First-principles data

| compound | system | method | remark | result |
|---|---|---|---|---|
| diamond cubic silicon | Au–Na defect pair (Au$_{\mathrm{Si}}$–Na$_{\mathrm{i}}$), net spin 0 μB at charge 0 and 1 μB at charge -1, in a metastable form at charge 0 | DFT-HSE06 | the spin is unsure | offset ΔQ of the potential energy curve minima for charge states 0 and -1 3.17 amu^½ Å; peak atomic displacement for the 0/-1 charge-state pair 0.21 Å |
| reaction Co(tmeda)Cl2* → Co(CH3N(CH3)CH2CHN(CH3)CH3)Cl2* + H* on Si-terminated CoSi2(111) | tmeda: tetramethylethylenediamine | harmonic transition-state theory on optB88-vdW//rev-vdW-DF2 | the same calculation in rev-vdW-DF2 missed its lab check on barriers; the barrier may be far too high, as the path may not begin at the reactant's lowest pose; only an estimate, as no saddle converged | log10(k$_{f}$/s⁻¹) at 200 °C 4.1; log10(k$_{f}$/s⁻¹) at 300 °C 5.6; log10(k$_{f}$/s⁻¹) at 400 °C 6.7; log10 of the reactive uptake coefficient per gas-surface collision at T = 300 °C 0.0 |